Simulation summary

1. intermetallic CoPtCu6 in P-6m2: DFT (LDA) net spin moment 0.16 Bohr magnetons per atom
2. intermetallic CoFe3Ni4 in P4/mmm, under +3% shear between [100] and [001]: AM05 net spin moment 1.48 Bohr magnetons per atom
3. Al2FeIr2MnTi2 in P-4m2: HSE12 (remark: doubtful: the cell isn't fully relaxed) net spin moment 0.21 Bohr magnetons per atom
4. intermetallic Mn3Ni5 in Cmmm, +1% uniaxial deformation along [010]: SOGGA net spin moment 1.64 Bohr magnetons per atom